We ran DFT (PBEsol) on MgZrPd (space group P-62m) and found that its formation energy is -0.44 eV/atom.

When Na4Ba2SrCaBi4 (space group C2/m) is calculated with AM05 (remark: doubtful: it includes the strain energy of another functional's geometry), the formation energy is -0.74 eV/atom.